Simulation summary

Within r²SCAN+U, MgMnV$_{5}$O$_{12}$ (space group P1, #1) is found to have an absolute value of eQV_zz/h at the manganese nucleus of 33.6 MHz and a highest pure quadrupole resonance frequency of manganese of 9.45 MHz.
C$_{8}$H$_{8}$CuN$_{4}$NaO$_{2}$Se$_{4}$ (space group P2$_{1}$/c, #14) was studied in r²SCAN+rVV10, where its absolute value of eQV_zz/h at the copper nucleus equals 39.8 MHz, its highest pure quadrupole resonance frequency of copper equals 20.2 MHz, its oxygen electric field gradient (V$_{zz}$) equals -14.0 ×10²¹ V/m², its electric field gradient asymmetry η at the oxygen nucleus equals 0.79, its absolute value of eQV_zz/h at the oxygen nucleus equals 8.65 MHz and its highest pure quadrupole resonance frequency of oxygen equals 2.37 MHz.
Within r2SCAN meta-GGA, ZnMnSe$_{2}$ (space group R3m, #160) is found to have an absolute value of eQV_zz/h at the manganese nucleus of 2.80 MHz and a highest pure quadrupole resonance frequency of manganese of 0.766 MHz.
Within r2SCAN meta-GGA, La$_{3}$GaGe (space group Pmmn, #59) is found to have an absolute value of eQV_zz/h at the germanium nucleus of 27.9 MHz and a highest pure quadrupole resonance frequency of germanium of 4.57 MHz.
Nb$_{2}$Co$_{2}$Ga (space group P4/mbm, #127) was studied in r2SCAN meta-GGA, where its absolute value of eQV_zz/h at the cobalt nucleus equals 66.4 MHz, its highest pure quadrupole resonance frequency of cobalt equals 14.1 MHz, its gallium electric field gradient (V$_{zz}$) equals 5.71 ×10²¹ V/m², its electric field gradient asymmetry η at the gallium nucleus equals 0.00, its absolute value of eQV_zz/h at the gallium nucleus equals 23.6 MHz and its highest pure quadrupole resonance frequency of gallium equals 11.8 MHz.
Within r2SCAN meta-GGA, Sr$_{2}$Ag$_{15}$Zn$_{2}$ (space group R$\bar{3}$m, #166) is found to have an absolute value of eQV_zz/h at the zinc nucleus of 0.470 MHz and a highest pure quadrupole resonance frequency of zinc of 0.141 MHz.
Within r²SCAN+U+rVV10, MoOCl3 (space group P21/c) is found to have an absolute value of eQV_zz/h at the oxygen nucleus of 2.25 MHz and a highest pure quadrupole resonance frequency of oxygen of 0.648 MHz.
CaTiSiO$_{5}$ (space group C2/c, #15) was studied in r2SCAN meta-GGA, where its absolute value of eQV_zz/h at the titanium nucleus equals 53.3 MHz, its highest pure quadrupole resonance frequency of titanium equals 11.3 MHz, its silicon electric field gradient (V$_{zz}$) equals 0.71 ×10²¹ V/m² and its electric field gradient asymmetry η at the silicon nucleus equals 0.97.
Within r2SCAN meta-GGA, AcZnIO6 (space group P312) is found to have an absolute value of eQV_zz/h at the oxygen nucleus of 8.50 MHz and a highest pure quadrupole resonance frequency of oxygen of 2.52 MHz.
CaLaGa3OS6 (space group P21) was studied in r2SCAN meta-GGA, where its absolute value of eQV_zz/h at the lanthanum nucleus equals 40.8 MHz, its highest pure quadrupole resonance frequency of lanthanum equals 7.90 MHz, its oxygen electric field gradient (V$_{zz}$) equals -5.06 ×10²¹ V/m², its electric field gradient asymmetry η at the oxygen nucleus equals 0.91, its absolute value of eQV_zz/h at the oxygen nucleus equals 3.13 MHz and its highest pure quadrupole resonance frequency of oxygen equals 0.841 MHz.
Within r²SCAN+rVV10, NaPdH$_{2}$F$_{8}$ (space group P$\bar{1}$, #2) is found to have an absolute value of eQV_zz/h at the hydrogen nucleus of 0.255 MHz and a highest pure quadrupole resonance frequency of hydrogen of 0.192 MHz.
Nb$_{2}$V$_{2}$Mo$_{3}$ (space group C2/m, #12) was studied in r2SCAN meta-GGA, where its absolute value of eQV_zz/h at the vanadium nucleus equals 0.918 MHz and its highest pure quadrupole resonance frequency of vanadium equals 0.188 MHz.
Sc2IrGa3 (space group P63/mmc) was studied in r2SCAN meta-GGA, where its absolute value of eQV_zz/h at the gallium nucleus equals 27.9 MHz and its highest pure quadrupole resonance frequency of gallium equals 14.0 MHz.
Within r2SCAN meta-GGA, CaLaPdGe$_{2}$ (space group C2/m, #12) is found to have an absolute value of eQV_zz/h at the lanthanum nucleus of 19.4 MHz, a highest pure quadrupole resonance frequency of lanthanum of 4.02 MHz, a palladium electric field gradient (V$_{zz}$) of 8.76 ×10²¹ V/m², an electric field gradient asymmetry η at the palladium nucleus of 0.07, an absolute value of eQV_zz/h at the palladium nucleus of 140 MHz and a highest pure quadrupole resonance frequency of palladium of 41.9 MHz.
NiCo2O6 (space group C2/m) was studied in r²SCAN+U+rVV10, where its absolute value of eQV_zz/h at the cobalt nucleus equals 136 MHz and its highest pure quadrupole resonance frequency of cobalt equals 28.9 MHz.
Within r2SCAN meta-GGA, γ-TiCu is found to have an absolute value of eQV_zz/h at the copper nucleus of 5.27 MHz and a highest pure quadrupole resonance frequency of copper of 2.64 MHz.